Relaxed structures from a DFT study of O substituting for N at the (10-11) twin boundary in WC-type TaN

They can include metastable forms and reference structures, such as a clean host or a free molecule. Learned potentials proposed many of the starting structures, and made any amorphous part.

A periodic cell (N127OTa128), relaxed in r2SCAN with the first 32 atoms held:
256
Lattice="5.873 7.6913 0 -5.873 7.6913 0 0 0 31.0727" pbc="T T T"
Ta -2.202 4.762 1.117
Ta 0.734 4.762 1.117
Ta -3.671 8.607 1.117
Ta -0.734 8.608 1.117
Ta 2.202 8.608 1.117
Ta 5.139 8.608 1.117
Ta -2.202 12.453 1.117
Ta 0.734 12.453 1.117
N -0.734 3.055 1.439
N 2.202 3.055 1.439
N -5.139 6.901 1.439
N -2.202 6.9 1.439
N 0.734 6.9 1.439
N 3.671 6.901 1.439
N -0.734 10.746 1.439
N 2.202 10.746 1.439
Ta -0.734 2.701 30.056
Ta -2.202 6.546 30.056
Ta 0.734 6.546 30.056
Ta 3.671 6.547 30.056
Ta -3.671 10.392 30.056
Ta -0.734 10.392 30.056
Ta 2.202 10.392 30.056
Ta 0.734 14.238 30.056
N -2.202 4.237 30.194
N 0.734 4.237 30.194
N -3.671 8.083 30.194
N -0.734 8.083 30.194
N 2.202 8.083 30.194
N 5.139 8.083 30.194
N -2.202 11.928 30.194
N 0.734 11.928 30.194
Ta 0.734 2.594 3.018
Ta -3.671 6.44 3.018
Ta -0.734 6.44 3.018
Ta 2.203 6.44 3.018
Ta -2.202 10.285 3.018
Ta 0.734 10.286 3.018
Ta 3.671 10.285 3.018
Ta -0.734 14.131 3.018
N -2.202 4.797 3.368
N 0.734 4.798 3.368
N -3.671 8.643 3.368
N -0.734 8.643 3.368
N 2.202 8.643 3.368
N 5.139 8.643 3.368
N -2.202 12.489 3.368
N 0.734 12.489 3.368
Ta -0.734 4.283 4.942
Ta 2.203 4.283 4.942
Ta -5.139 8.129 4.942
Ta -2.202 8.129 4.942
Ta 0.734 8.129 4.942
Ta 3.671 8.129 4.942
Ta -0.734 11.975 4.942
Ta 2.203 11.975 4.942
N 0.734 2.642 5.26
N -3.67 6.488 5.26
N -0.734 6.488 5.26
N 2.203 6.488 5.26
N -2.202 10.334 5.26
N 0.734 10.334 5.26
N 3.671 10.334 5.26
N -0.734 14.18 5.26
Ta -0.734 2.124 6.849
Ta -2.202 5.97 6.849
Ta 0.734 5.97 6.849
Ta 3.671 5.97 6.849
Ta -3.67 9.815 6.849
Ta -0.734 9.816 6.849
Ta 2.203 9.815 6.849
Ta 0.734 13.661 6.849
N -0.734 4.327 7.17
N 2.202 4.327 7.17
N -5.139 8.173 7.17
N -2.202 8.173 7.17
N 0.735 8.173 7.17
N 3.671 8.173 7.17
N -0.734 12.019 7.17
N 2.203 12.019 7.17
Ta -2.202 3.809 8.757
Ta 0.734 3.809 8.757
Ta -3.67 7.655 8.758
Ta -0.734 7.656 8.758
Ta 2.203 7.655 8.758
Ta 5.139 7.654 8.757
Ta -2.202 11.501 8.758
Ta 0.735 11.501 8.758
N -0.734 2.167 9.077
N -2.202 6.014 9.079
N 0.735 6.013 9.079
N 3.671 6.013 9.079
N -3.672 9.859 9.079
N -0.734 9.859 9.079
N 2.204 9.859 9.079
N 0.734 13.704 9.079
Ta 0.734 1.646 10.666
Ta -3.67 5.494 10.666
Ta -0.734 5.495 10.665
Ta 2.202 5.494 10.666
Ta -2.203 9.339 10.666
Ta 0.735 9.339 10.666
Ta 3.672 9.338 10.666
Ta -0.734 13.183 10.667
N -2.196 3.851 10.988
N 0.729 3.851 10.988
N -3.673 7.701 10.988
N -0.734 7.701 10.988
N 2.206 7.7 10.988
N 5.139 7.699 10.988
N -2.204 11.546 10.989
N 0.737 11.546 10.989
Ta -0.734 3.343 12.555
Ta 2.2 3.342 12.579
Ta -5.14 7.185 12.578
Ta -2.203 7.191 12.577
Ta 0.735 7.191 12.577
Ta 3.673 7.185 12.578
Ta -0.734 11.032 12.579
Ta 2.205 11.034 12.579
N 0.724 1.7 12.919
N -3.67 5.54 12.918
N -0.734 5.535 12.918
N 2.202 5.54 12.918
N -2.206 9.385 12.914
N 0.738 9.385 12.914
N 3.682 9.392 12.919
N -0.734 13.228 12.913
Ta -0.734 1.131 14.524
Ta -2.216 5.021 14.516
Ta 0.749 5.021 14.516
Ta 3.67 4.994 14.523
Ta -3.679 8.846 14.523
Ta -0.734 8.843 14.519
Ta 2.211 8.846 14.523
Ta 0.735 12.685 14.523
O -0.734 3.482 14.667
N 2.191 3.466 14.659
N -5.143 7.3 14.661
N -2.207 7.311 14.657
N 0.74 7.311 14.657
N 3.676 7.3 14.661
N -0.734 11.147 14.659
N 2.214 11.157 14.659
Ta -0.733 2.888 16.691
Ta 2.201 2.924 16.658
Ta -5.138 6.765 16.659
Ta -2.201 6.772 16.655
Ta 0.734 6.772 16.655
Ta 3.671 6.765 16.659
Ta -0.733 10.615 16.654
Ta 2.206 10.615 16.658
N -2.195 4.623 16.967
N 0.728 4.623 16.967
N -3.671 8.473 16.981
N -0.733 8.476 16.979
N 2.204 8.473 16.981
N 5.14 8.455 16.998
N -2.203 12.319 16.98
N 0.736 12.319 16.98
Ta 0.738 1.239 18.562
Ta -3.668 5.09 18.555
Ta -0.733 5.093 18.552
Ta 2.201 5.09 18.555
Ta -2.201 8.938 18.556
Ta 0.734 8.938 18.556
Ta 3.668 8.93 18.562
Ta -0.733 12.782 18.558
N -0.733 2.88 18.887
N 2.204 2.887 18.904
N -5.136 6.729 18.908
N -2.201 6.732 18.902
N 0.734 6.732 18.902
N 3.67 6.729 18.908
N -0.733 10.579 18.905
N 2.202 10.579 18.904
Ta -2.203 3.404 20.478
Ta 0.736 3.404 20.478
Ta -3.668 7.248 20.481
Ta -0.734 7.249 20.48
Ta 2.201 7.248 20.481
Ta 5.14 7.247 20.483
Ta -2.202 11.095 20.48
Ta 0.735 11.095 20.48
N 0.735 1.198 20.796
N -3.669 5.043 20.795
N -0.734 5.043 20.793
N 2.202 5.043 20.795
N -2.202 8.89 20.796
N 0.734 8.89 20.796
N 3.671 8.89 20.796
N -0.734 12.735 20.797
Ta -0.734 1.721 22.386
Ta -2.201 5.565 22.386
Ta 0.734 5.565 22.386
Ta 3.671 5.565 22.387
Ta -3.67 9.411 22.386
Ta -0.734 9.411 22.387
Ta 2.203 9.411 22.386
Ta 0.735 13.257 22.387
N -2.202 3.362 22.705
N 0.734 3.362 22.705
N -3.67 7.208 22.706
N -0.734 7.208 22.705
N 2.202 7.208 22.706
N 5.139 7.208 22.706
N -2.202 11.053 22.706
N 0.735 11.053 22.706
Ta -0.734 3.883 24.295
Ta 2.203 3.883 24.295
Ta -5.139 7.729 24.295
Ta -2.202 7.729 24.295
Ta 0.734 7.729 24.295
Ta 3.671 7.729 24.295
Ta -0.734 11.574 24.295
Ta 2.203 11.574 24.295
N -0.734 1.679 24.613
N -2.202 5.525 24.613
N 0.734 5.525 24.613
N 3.671 5.525 24.614
N -3.67 9.371 24.613
N -0.734 9.371 24.614
N 2.203 9.371 24.613
N 0.735 13.216 24.614
Ta 0.734 2.203 26.203
Ta -3.67 6.048 26.203
Ta -0.734 6.048 26.203
Ta 2.203 6.048 26.203
Ta -2.202 9.894 26.203
Ta 0.734 9.894 26.203
Ta 3.671 9.894 26.203
Ta -0.734 13.74 26.203
N -0.734 3.84 26.522
N 2.203 3.84 26.522
N -5.139 7.686 26.522
N -2.202 7.686 26.522
N 0.734 7.686 26.522
N 3.671 7.686 26.522
N -0.734 11.532 26.522
N 2.203 11.532 26.522
Ta -2.202 4.356 28.115
Ta 0.734 4.356 28.115
Ta -3.67 8.202 28.115
Ta -0.734 8.202 28.115
Ta 2.203 8.202 28.115
Ta 5.139 8.202 28.115
Ta -2.202 12.047 28.115
Ta 0.734 12.047 28.115
N 0.734 2.159 28.449
N -3.67 6.005 28.449
N -0.734 6.005 28.449
N 2.203 6.005 28.449
N -2.202 9.851 28.449
N 0.734 9.851 28.449
N 3.671 9.851 28.449
N -0.734 13.697 28.449

A periodic cell (N127OTa128), relaxed in r2SCAN with the first 32 atoms held:
256
Lattice="5.873 7.6913 0 -5.873 7.6913 0 0 0 31.0727" pbc="T T T"
Ta -2.202 4.762 1.117
Ta 0.734 4.762 1.117
Ta -3.671 8.607 1.117
Ta -0.734 8.608 1.117
Ta 2.202 8.608 1.117
Ta 5.139 8.608 1.117
Ta -2.202 12.453 1.117
Ta 0.734 12.453 1.117
N -0.734 3.055 1.439
N 2.202 3.055 1.439
N -5.139 6.901 1.439
N -2.202 6.9 1.439
N 0.734 6.9 1.439
N 3.671 6.901 1.439
N -0.734 10.746 1.439
N 2.202 10.746 1.439
Ta -0.734 2.701 30.056
Ta -2.202 6.546 30.056
Ta 0.734 6.546 30.056
Ta 3.671 6.547 30.056
Ta -3.671 10.392 30.056
Ta -0.734 10.392 30.056
Ta 2.202 10.392 30.056
Ta 0.734 14.238 30.056
N -2.202 4.237 30.194
N 0.734 4.237 30.194
N -3.671 8.083 30.194
N -0.734 8.083 30.194
N 2.202 8.083 30.194
N 5.139 8.083 30.194
N -2.202 11.928 30.194
N 0.734 11.928 30.194
Ta 0.734 2.594 3.018
Ta -3.671 6.439 3.017
Ta -0.734 6.439 3.018
Ta 2.203 6.439 3.017
Ta -2.203 10.285 3.017
Ta 0.734 10.285 3.018
Ta 3.671 10.285 3.018
Ta -0.734 14.131 3.018
N -2.202 4.797 3.368
N 0.734 4.797 3.367
N -3.671 8.643 3.367
N -0.734 8.643 3.367
N 2.202 8.643 3.367
N 5.139 8.643 3.367
N -2.202 12.488 3.367
N 0.734 12.488 3.368
Ta -0.734 4.282 4.941
Ta 2.203 4.282 4.941
Ta -5.139 8.128 4.941
Ta -2.202 8.128 4.941
Ta 0.734 8.128 4.941
Ta 3.671 8.128 4.941
Ta -0.734 11.974 4.941
Ta 2.203 11.974 4.941
N 0.734 2.642 5.259
N -3.67 6.487 5.259
N -0.734 6.487 5.259
N 2.203 6.487 5.258
N -2.202 10.333 5.259
N 0.734 10.333 5.259
N 3.671 10.333 5.259
N -0.734 14.179 5.259
Ta -0.734 2.123 6.848
Ta -2.202 5.968 6.848
Ta 0.734 5.969 6.848
Ta 3.671 5.969 6.848
Ta -3.67 9.814 6.848
Ta -0.734 9.814 6.848
Ta 2.203 9.814 6.848
Ta 0.734 13.66 6.848
N -0.734 4.326 7.168
N 2.203 4.326 7.168
N -5.139 8.172 7.168
N -2.202 8.172 7.168
N 0.734 8.172 7.168
N 3.671 8.172 7.168
N -0.734 12.017 7.168
N 2.203 12.017 7.169
Ta -2.202 3.807 8.756
Ta 0.734 3.808 8.756
Ta -3.67 7.653 8.756
Ta -0.734 7.653 8.756
Ta 2.203 7.653 8.756
Ta 5.139 7.653 8.756
Ta -2.202 11.499 8.756
Ta 0.734 11.498 8.756
N -0.734 2.166 9.076
N -2.202 6.011 9.077
N 0.734 6.012 9.076
N 3.671 6.012 9.076
N -3.67 9.857 9.076
N -0.734 9.857 9.076
N 2.203 9.857 9.077
N 0.734 13.702 9.077
Ta 0.734 1.645 10.663
Ta -3.67 5.489 10.665
Ta -0.734 5.491 10.664
Ta 2.203 5.493 10.663
Ta -2.202 9.336 10.663
Ta 0.734 9.336 10.665
Ta 3.671 9.336 10.665
Ta -0.733 13.182 10.664
N -2.203 3.851 10.986
N 0.733 3.854 10.984
N -3.67 7.697 10.985
N -0.735 7.698 10.986
N 2.203 7.698 10.986
N 5.14 7.698 10.986
N -2.201 11.545 10.984
N 0.735 11.543 10.986
Ta -0.734 3.34 12.576
Ta 2.203 3.347 12.571
Ta -5.138 7.184 12.576
Ta -2.203 7.184 12.576
Ta 0.733 7.186 12.577
Ta 3.672 7.186 12.577
Ta -0.733 11.031 12.576
Ta 2.203 11.026 12.575
N 0.736 1.694 12.904
N -3.67 5.535 12.911
N -0.736 5.537 12.913
N 2.203 5.54 12.911
N -2.204 9.386 12.904
N 0.732 9.381 12.913
N 3.673 9.381 12.913
N -0.732 13.229 12.913
Ta -0.728 1.151 14.524
Ta -2.207 4.995 14.516
Ta 0.731 5 14.519
Ta 3.674 5 14.519
Ta -0.739 8.842 14.524
Ta 2.203 8.84 14.52
Ta -3.67 8.86 14.481
Ta 0.74 12.686 14.516
N -0.732 3.462 14.658
N 2.203 3.476 14.655
N -5.12 7.32 14.668
N -2.221 7.32 14.668
N 0.732 7.306 14.659
N 3.674 7.306 14.659
N 2.203 11.147 14.657
N -0.735 11.153 14.658
Ta 2.203 2.939 16.645
Ta -0.727 2.916 16.656
Ta -2.175 6.726 16.65
Ta 0.736 6.769 16.655
Ta 3.67 6.768 16.655
Ta -0.74 10.607 16.655
Ta 2.203 10.606 16.654
Ta 0.708 14.417 16.651
N -2.196 4.615 16.991
N 0.741 4.627 16.978
O -3.67 8.476 17.021
N -0.748 8.468 16.99
N 2.203 8.47 16.983
N 5.154 8.468 16.99
N -2.208 12.318 16.978
N 0.729 12.306 16.991
Ta 0.721 1.25 18.577
Ta -3.67 5.086 18.558
Ta -0.73 5.086 18.561
Ta 2.203 5.09 18.558
Ta -2.188 8.941 18.577
Ta 0.735 8.935 18.559
Ta 3.671 8.935 18.559
Ta -0.737 12.777 18.561
N -0.732 2.88 18.91
N -5.136 6.733 18.898
N -2.204 6.733 18.898
N 0.736 6.731 18.907
N 3.67 6.731 18.907
N -3.67 10.572 18.903
N -0.735 10.571 18.91
N 2.203 10.575 18.908
Ta -2.202 3.402 20.483
Ta 0.736 3.404 20.484
Ta -3.67 7.249 20.48
Ta -0.732 7.248 20.483
Ta 2.203 7.248 20.483
Ta 5.138 7.248 20.483
Ta -2.203 11.095 20.484
Ta 0.735 11.093 20.483
N 0.732 1.196 20.796
N -3.67 5.043 20.796
N -0.734 5.044 20.797
N 2.203 5.043 20.797
N -2.199 8.888 20.796
N 0.735 8.888 20.799
N 3.671 8.888 20.799
N -0.734 12.735 20.797
Ta -0.734 1.72 22.389
Ta -2.202 5.566 22.387
Ta 0.735 5.566 22.389
Ta 3.671 5.566 22.389
Ta -3.67 9.411 22.389
Ta -0.733 9.411 22.389
Ta 2.203 9.411 22.389
Ta 0.735 13.257 22.387
N -2.202 3.362 22.707
N 0.735 3.362 22.707
N -3.67 7.208 22.705
N -0.734 7.207 22.707
N 2.203 7.207 22.707
N 5.139 7.207 22.706
N -2.202 11.053 22.707
N 0.735 11.053 22.707
Ta -0.734 3.883 24.297
Ta 2.203 3.883 24.297
Ta -5.139 7.729 24.296
Ta -2.202 7.729 24.296
Ta 0.735 7.729 24.297
Ta 3.671 7.729 24.297
Ta -0.734 11.575 24.297
Ta 2.203 11.575 24.296
N -0.734 1.679 24.614
N -2.202 5.525 24.614
N 0.734 5.525 24.614
N 3.671 5.525 24.615
N -3.67 9.371 24.614
N -0.734 9.37 24.614
N 2.203 9.37 24.614
N 0.735 13.216 24.614
Ta 0.734 2.203 26.204
Ta -3.67 6.048 26.204
Ta -0.734 6.048 26.204
Ta 2.203 6.048 26.204
Ta -2.202 9.894 26.204
Ta 0.734 9.894 26.204
Ta 3.671 9.894 26.204
Ta -0.734 13.74 26.204
N -0.734 3.84 26.522
N 2.203 3.84 26.523
N -5.139 7.686 26.522
N -2.202 7.686 26.522
N 0.734 7.686 26.523
N 3.671 7.686 26.523
N -0.734 11.532 26.522
N 2.203 11.532 26.522
Ta -2.202 4.356 28.115
Ta 0.734 4.356 28.115
Ta -3.67 8.202 28.115
Ta -0.734 8.202 28.115
Ta 2.203 8.202 28.115
Ta 5.139 8.202 28.115
Ta -2.202 12.047 28.115
Ta 0.734 12.047 28.115
N 0.734 2.159 28.449
N -3.67 6.005 28.449
N -0.734 6.005 28.449
N 2.203 6.005 28.449
N -2.202 9.851 28.449
N 0.734 9.851 28.449
N 3.671 9.851 28.449
N -0.734 13.697 28.449

A periodic cell (N127OTa128), relaxed in r2SCAN with the first 32 atoms held:
256
Lattice="5.873 7.6913 0 -5.873 7.6913 0 0 0 31.0727" pbc="T T T"
Ta -2.202 4.762 1.117
Ta 0.734 4.762 1.117
Ta -3.671 8.607 1.117
Ta -0.734 8.608 1.117
Ta 2.202 8.608 1.117
Ta 5.139 8.608 1.117
Ta -2.202 12.453 1.117
Ta 0.734 12.453 1.117
N -0.734 3.055 1.439
N 2.202 3.055 1.439
N -5.139 6.901 1.439
N -2.202 6.9 1.439
N 0.734 6.9 1.439
N 3.671 6.901 1.439
N -0.734 10.746 1.439
N 2.202 10.746 1.439
Ta -0.734 2.701 30.056
Ta -2.202 6.546 30.056
Ta 0.734 6.546 30.056
Ta 3.671 6.547 30.056
Ta -3.671 10.392 30.056
Ta -0.734 10.392 30.056
Ta 2.202 10.392 30.056
Ta 0.734 14.238 30.056
N -2.202 4.237 30.194
N 0.734 4.237 30.194
N -3.671 8.083 30.194
N -0.734 8.083 30.194
N 2.202 8.083 30.194
N 5.139 8.083 30.194
N -2.202 11.928 30.194
N 0.734 11.928 30.194
Ta 0.734 2.592 3.017
Ta -3.671 6.438 3.017
Ta -0.734 6.438 3.017
Ta 2.202 6.438 3.017
Ta -2.203 10.283 3.017
Ta 0.734 10.283 3.018
Ta 3.671 10.283 3.017
Ta -0.734 14.129 3.017
N -2.202 4.795 3.367
N 0.734 4.795 3.367
N -3.671 8.641 3.367
N -0.734 8.641 3.367
N 2.202 8.641 3.367
N 5.139 8.641 3.367
N -2.202 12.487 3.367
N 0.734 12.487 3.367
Ta -0.734 4.279 4.941
Ta 2.202 4.279 4.941
Ta -5.139 8.125 4.941
Ta -2.202 8.125 4.941
Ta 0.734 8.125 4.941
Ta 3.671 8.125 4.941
Ta -0.734 11.971 4.941
Ta 2.203 11.971 4.941
N 0.734 2.638 5.258
N -3.67 6.484 5.258
N -0.734 6.484 5.258
N 2.202 6.484 5.258
N -2.202 10.33 5.258
N 0.734 10.33 5.258
N 3.671 10.33 5.258
N -0.734 14.175 5.258
Ta -0.734 2.118 6.848
Ta -2.202 5.964 6.848
Ta 0.734 5.964 6.848
Ta 3.671 5.964 6.848
Ta -3.671 9.81 6.848
Ta -0.734 9.81 6.848
Ta 2.203 9.81 6.848
Ta 0.734 13.655 6.848
N -0.734 4.321 7.168
N 2.203 4.321 7.168
N -5.139 8.167 7.168
N -2.202 8.167 7.168
N 0.734 8.167 7.168
N 3.671 8.167 7.168
N -0.734 12.013 7.168
N 2.203 12.013 7.168
Ta -2.202 3.802 8.756
Ta 0.734 3.802 8.756
Ta -3.67 7.647 8.756
Ta -0.734 7.647 8.756
Ta 2.202 7.647 8.756
Ta 5.139 7.647 8.756
Ta -2.202 11.493 8.756
Ta 0.734 11.493 8.756
N -0.734 2.159 9.076
N -2.202 6.005 9.076
N 0.734 6.005 9.076
N 3.671 6.005 9.076
N -3.67 9.851 9.076
N -0.734 9.851 9.076
N 2.203 9.851 9.076
N 0.734 13.697 9.076
Ta 0.735 1.637 10.664
Ta -3.67 5.483 10.664
Ta -0.734 5.484 10.664
Ta 2.202 5.483 10.664
Ta -2.202 9.329 10.665
Ta 0.734 9.329 10.665
Ta 3.671 9.328 10.664
Ta -0.734 13.174 10.664
N -2.202 3.845 10.985
N 0.734 3.845 10.985
N -3.67 7.691 10.985
N -0.734 7.691 10.985
N 2.203 7.691 10.985
N 5.139 7.69 10.985
N -2.202 11.536 10.985
N 0.735 11.536 10.985
Ta -0.734 3.329 12.573
Ta 2.202 3.331 12.576
Ta -5.138 7.175 12.575
Ta -2.202 7.177 12.576
Ta 0.734 7.177 12.576
Ta 3.67 7.175 12.575
Ta -0.734 11.022 12.577
Ta 2.203 11.022 12.576
N 0.734 1.681 12.91
N -3.67 5.527 12.911
N -0.734 5.529 12.911
N 2.202 5.527 12.911
N -2.203 9.374 12.912
N 0.735 9.374 12.912
N 3.671 9.373 12.91
N -0.734 13.218 12.911
Ta -0.734 1.138 14.511
Ta -2.202 4.992 14.517
Ta 0.734 4.992 14.517
Ta 3.67 4.987 14.518
Ta -3.672 8.835 14.519
Ta -0.734 8.835 14.519
Ta 2.204 8.835 14.519
Ta 0.735 12.679 14.518
N -0.734 3.449 14.654
N 2.2 3.452 14.658
N -5.138 7.296 14.656
N -2.203 7.3 14.658
N 0.735 7.3 14.658
N 3.67 7.296 14.656
N -0.734 11.144 14.658
N 2.205 11.144 14.658
Ta -0.734 2.919 16.61
Ta -5.138 6.761 16.649
Ta 3.67 6.761 16.649
Ta 2.2 2.92 16.652
Ta -2.2 6.765 16.652
Ta 0.732 6.765 16.652
Ta -0.734 10.611 16.653
Ta 2.205 10.611 16.652
N -2.191 4.622 16.992
N 0.723 4.622 16.992
N -3.669 8.471 16.986
N -0.734 8.474 16.984
N 2.201 8.471 16.986
N 5.139 8.482 16.99
N -2.205 12.317 16.983
N 0.737 12.317 16.983
Ta 0.75 1.226 18.55
Ta -3.668 5.089 18.557
Ta -0.734 5.117 18.558
Ta 2.2 5.089 18.557
Ta -2.201 8.937 18.557
Ta 0.733 8.937 18.557
Ta 3.655 8.917 18.55
Ta -0.734 12.78 18.556
O -0.734 2.884 18.916
N 2.189 2.885 18.91
N -5.134 6.733 18.906
N -2.198 6.734 18.906
N 0.73 6.734 18.906
N 3.666 6.733 18.906
N -0.734 10.579 18.908
N 2.216 10.577 18.91
Ta -2.218 3.413 20.5
Ta 0.75 3.413 20.5
Ta -3.669 7.251 20.482
Ta -0.734 7.253 20.485
Ta 2.201 7.251 20.482
Ta 5.139 7.251 20.478
Ta -2.201 11.096 20.482
Ta 0.733 11.096 20.482
N 0.731 1.208 20.787
N -3.67 5.042 20.8
N -0.734 5.043 20.796
N 2.202 5.042 20.8
N -2.202 8.892 20.798
N 0.734 8.892 20.798
N 3.674 8.899 20.787
N -0.734 12.737 20.796
Ta -0.734 1.724 22.386
Ta -2.202 5.57 22.391
Ta 0.734 5.571 22.391
Ta 3.672 5.569 22.388
Ta -3.669 9.414 22.389
Ta -0.734 9.414 22.389
Ta 2.201 9.414 22.389
Ta 0.733 13.26 22.388
N -2.205 3.365 22.705
N 0.737 3.365 22.705
N -3.671 7.212 22.705
N -0.734 7.211 22.707
N 2.203 7.212 22.705
N 5.139 7.212 22.703
N -2.202 11.056 22.707
N 0.734 11.056 22.707
Ta -0.734 3.887 24.297
Ta 2.204 3.886 24.297
Ta -5.139 7.732 24.296
Ta -2.202 7.732 24.297
Ta 0.734 7.732 24.297
Ta 3.671 7.732 24.296
Ta -0.734 11.578 24.297
Ta 2.201 11.578 24.297
N -0.734 1.683 24.611
N -2.202 5.528 24.614
N 0.734 5.528 24.614
N 3.671 5.528 24.613
N -3.67 9.373 24.613
N -0.734 9.373 24.614
N 2.202 9.373 24.613
N 0.734 13.219 24.613
Ta 0.734 2.205 26.203
Ta -3.671 6.051 26.204
Ta -0.734 6.051 26.204
Ta 2.203 6.051 26.204
Ta -2.202 9.896 26.204
Ta 0.734 9.896 26.204
Ta 3.671 9.896 26.204
Ta -0.734 13.742 26.204
N -0.734 3.842 26.521
N 2.203 3.842 26.522
N -5.139 7.688 26.521
N -2.202 7.688 26.522
N 0.734 7.688 26.522
N 3.671 7.688 26.521
N -0.734 11.534 26.522
N 2.202 11.534 26.522
Ta -2.202 4.357 28.115
Ta 0.734 4.357 28.115
Ta -3.671 8.203 28.115
Ta -0.734 8.203 28.116
Ta 2.203 8.203 28.115
Ta 5.139 8.203 28.115
Ta -2.202 12.049 28.115
Ta 0.734 12.049 28.115
N 0.734 2.16 28.448
N -3.671 6.006 28.448
N -0.734 6.006 28.448
N 2.203 6.006 28.448
N -2.202 9.851 28.448
N 0.734 9.851 28.448
N 3.671 9.852 28.448
N -0.734 13.697 28.448
